Computed values

HNEt2 adsorbed on amorphous SiO2 with 4.1 OH per nm², undissociated, 0.69 molecules/nm² / rev-vdW-DF2//r2SCAN+rVV10 (remark: the same calculation in r2SCAN+rVV10 missed its lab check; one small patch, and a learned potential made the glass; the surface is metastable, as it has a lower form; at best metastable, as a reacted form is lower in r2SCAN+rVV10) / Ead (negative values indicate attraction to the surface): -1.05 eV